Computed values

According to PET-OMat-S (machine-learned potential), Sr2NiCu (P6_3/mmc) (remark: without LO-TO splitting) has a highest-frequency Γ mode without LO–TO splitting of 200 cm-1.

According to SevenNet-l3i5 (machine-learned potential), Ir2Ni5Ga (Fmmm) (remark: without LO-TO splitting) has a highest-frequency Γ mode without LO–TO splitting of 251 cm-1.

According to PBEsol, V3Cr2 (I4/mmm) (remark: without LO-TO splitting) has a highest-frequency Γ mode without LO–TO splitting of 313 cm-1.

According to MACE-MPA-0 (machine-learned potential), TiTaW2 (F-43m) (remark: without LO-TO splitting) has a highest-frequency Γ mode without LO–TO splitting of 248 cm-1.

At the PBEsol level, MnNiF6 (R-3) (remark: without LO-TO splitting) shows a highest-frequency Γ mode without LO–TO splitting of 565 cm-1.

At the PBEsol level, NaBaHgBi (F-43m) (remark: without LO-TO splitting) shows a highest-frequency Γ mode without LO–TO splitting of 122 cm-1.

According to PBEsol, Ta5Mo2 (I4/mmm) (remark: without LO-TO splitting) has a highest-frequency Γ mode without LO–TO splitting of 234 cm-1.

According to PBEsol, HfPd2Cu (I4/mmm) (remark: without LO-TO splitting) has a highest-frequency Γ mode without LO–TO splitting of 202 cm-1.

According to PET-OMat-S (machine-learned potential), Mg6In2Ga (P-62m) (remark: without LO-TO splitting) has a highest-frequency Γ mode without LO–TO splitting of 234 cm-1.

According to WC, Ca2MgNi2 (Immm) (remark: without LO-TO splitting) has a highest-frequency Γ mode without LO–TO splitting of 262 cm-1.

According to SevenNet-0 (machine-learned potential), W4Mn (I4/m) (remark: without LO-TO splitting) has a highest-frequency Γ mode without LO–TO splitting of 236 cm-1.

According to PET-OMat-S (machine-learned potential), Ti2Pd2Sn (R-3m) (remark: without LO-TO splitting) has a highest-frequency Γ mode without LO–TO splitting of 223 cm-1.